Computed values

NpMg₃Rb₂F₁₂ (space group R-3m, #166) by r2SCAN => nearest-neighbour bond length d(Mg–F) 1.95 Å, nearest-neighbour bond length d(Np–F) 2.27 Å, nearest-neighbour bond length d(Rb–F) 2.73 Å
Y3NiPd (space group C2/m) by r2SCAN => Ni–Ni nearest-neighbor distance 2.40 Å, nearest-neighbour bond length d(Y–Ni) 2.71 Å, Pd–Pd nearest-neighbor distance 2.76 Å
Nb₃SeI₃Cl₄ (space group P3m1, #156) by r2SCAN+rVV10 => nearest-neighbour bond length d(Nb–Cl) 2.44 Å, nearest-neighbour bond length d(Nb–Se) 2.51 Å, nearest-neighbour bond length d(Nb–I) 2.86 Å
GaZn₂Y₂ (space group Cmmm, #65) by r2SCAN => Zn–Zn nearest-neighbor distance 2.54 Å, nearest-neighbour bond length d(Zn–Ga) 2.75 Å, nearest-neighbour bond length d(Y–Zn) 3.01 Å